Crystal  Space group  System  Theory  Volume [Å3/atom]
Al$_{2}$Mg$_{2}$C$_{2}$S  R$\bar{3}$m, #166  -  r2SCAN+rVV10  12.9
PtSr$_{3}$N$_{2}$S$_{2}$  Pm, #6  -  r2SCAN meta-GGA  24.9
Sc$_{3}$Se$_{4}$  Cmmm, #65  -  r2SCAN meta-GGA  22.8
Fe$_{2}$B$_{3}$  P2$_{1}$/m, #11  -  r2SCAN meta-GGA  7.8
Li$_{5}$N  P4$_{2}$/mnm, #136  -  r2SCAN meta-GGA  16.2
Na4Li2Co2O5  P42/mnm  -  r2SCAN+U  13.4
ReWTaLa$_{6}$O$_{15}$  Pmmm, #47  no spin  r2SCAN meta-GGA  15.2
Cr$_{2}$Ge$_{3}$O$_{10}$  Cm, #8  -  r2SCAN+rVV10  9.3
ZrC$_{2}$N$_{4}$  P2$_{1}$/c, #14  -  r2SCAN+rVV10  9.6
VSb  Cmcm  -  r2SCAN+rVV10  20.8
ZrSr$_{2}$Se$_{4}$  Pbcn, #60  -  r2SCAN meta-GGA  28.4
TiInYO$_{5}$  Pbam, #55  -  r2SCAN meta-GGA  12.4
Ir$_{49}$Re$_{3}$Hf$_{12}$  I4/mmm, #139  -  r2SCAN meta-GGA  15.1
TiHfAg$_{4}$O$_{6}$  P1, #1  no spin  r2SCAN meta-GGA  14.0
Mo$_{2}$SrO$_{7}$  P1, #1  no spin  r2SCAN meta-GGA  15.0
NbScSe$_{4}$  P1, #1  -  r2SCAN+rVV10  23.9
BiOS  P4/nmm  -  r2SCAN+rVV10  18.8
Co$_{2}$NaSe$_{2}$  I4/mmm, #139  -  r2SCAN meta-GGA  19.1
MgCoSb6  P-3m1  -  r2SCAN+rVV10  25.2
HfFeNS$_{2}$  P3m1, #156  -  r2SCAN+rVV10  17.4
MgTeO$_{4}$  P2$_{1}$/c, #14  -  r2SCAN+rVV10  11.1
zinc blende GdO  -  -  r2SCAN meta-GGA  19.2
Co$_{4}$Fe$_{3}$Ti  P4/mmm, #123  -  r2SCAN meta-GGA  11.9
Sn$_{3}$Mn  P$\bar{1}$, #2  -  r2SCAN meta-GGA  24.2